| Formula | Symmetry | Case | Theory | Remark | Result |
|---|---|---|---|---|---|
| BaSnSi3O9 | #188 | F-for-O substitution, Wyckoff position 12l (0.09, 0.41, 0.11) | r2SCAN with HSE06 band edges | - | transition level (1+/1-) above Ev 4.56 eV; transition level (1+/1-) below Ec 1.24 eV |
| CaGe2O5 | #55 | H interstitial, in the growth limit that most favours this defect | r2SCAN with HSE06 band edges | - | midgap formation energy 0.49 eV |
| Ta3Zn2N | P4132 | neutral Zn vacancy, Zn-rich | r2SCAN meta-GGA | - | formation energy E_f 2.97 eV |
| TlDySe2 | #166 | H interstitial, in the growth limit that most favours this defect | r2SCAN+rVV10 with HSE06 band edges | - | energy of formation for net charge +1 with the electron chemical potential at the VBM 1.74 eV; energy of formation for net charge -1 with the electron chemical potential at the VBM 2.25 eV |
| zircon-type ZrSiO4 | - | vacancy–Al defect pair (v_O–Al_Si) | HSE06 hybrid DFT | - | double donor level (2+/1+) above Ev 0.58 eV; double donor level (2+/1+) below Ec 5.87 eV; donor level (1+/0) above Ev 3.94 eV; donor level (1+/0) below Ec 2.51 eV; acceptor level (0/1-) above Ev 4.05 eV; acceptor level (0/1-) below Ec 2.40 eV |
| W3Al8 | #12 | (31-2) surface, terminated by W3Al8 over W3Al8 | r2SCAN meta-GGA | - | outward displacement of the outermost W atoms relative to the slab centre -0.15 Å |
| alpha-FeP4 | - | (001) surface, terminated by half a layer of P over P, 2 P and Fe | r2SCAN meta-GGA | - | height of occupied surface states above the valence-band maximum (VBM) 0.18 eV; unoccupied surface-state position below the conduction band edge 0.83 eV; scalar surface stress ½ Tr f (positive if tensile) 1.7 N/m |
| TiGeO4 | #14 | Pm-for-Ti substitution | HSE06 hybrid DFT | further charges may be stable; 4f levels left out | acceptor level (0/1-) above Ev 0.38 eV; acceptor level (0/1-) below Ec 2.84 eV |
| Bi1.25Ir0.75Te3 | R-3m | random alloy | HSE06 hybrid DFT | - | theoretical VBM–CBM gap 0.60 eV |
| CaAl2C2 | P-3m1 | neutral Ca vacancy, Ca-rich | r2SCAN meta-GGA | - | formation energy E_f 4.19 eV |
| Ca5Pt2 | C2/c | (110) surface, ending in Ca over Pt | r2SCAN meta-GGA | - | outward displacement of the outermost Ca atoms relative to the slab centre -0.29 Å |
| MgSc2SnO6 | #146 | (11-20) surface, terminated by O over 2 O, from the bulk band edges | r2SCAN meta-GGA | - | valence band maximum below the vacuum level 7.65 eV |
| BiSbS3 | Pnma | Bi vacancy, in the growth that favours it most | r2SCAN+rVV10 with HSE06 band edges | - | energy of formation for net charge -3 with the electron chemical potential at the VBM 3.76 eV |
| Sr2TaN3 | C2/c | S on N's site, site 8f at 0.17 0.34 0.37 | HSE06 hybrid DFT | - | donor level (1+/0) above Ev 2.54 eV; donor level (1+/0) below Ec 0.98 eV; acceptor level (0/1-) above Ev 2.93 eV; acceptor level (0/1-) below Ec 0.58 eV; double acceptor level (1-/2-) above Ev 3.35 eV; double acceptor level (1-/2-) below Ec 0.16 eV |
| SbSe2 | #12 | neutral missing Se atom, Se-rich chemical potentials, position 4i, (x, y, z) = (0.39, 0, 0.93) | r2SCAN+rVV10 | - | unrelaxed defect formation energy 1.34 eV; change in total magnetic moment 0.0 μB |
| Na2S2O7 | P-1 | (001) surface, ending in O over 2 O, from the bulk band edges | r2SCAN meta-GGA | - | EA 1.78 eV |